Q: What does HSE give for Sr2CoNpO6 in P21/c?
A: The calculated min. direct gap is 3.36 eV.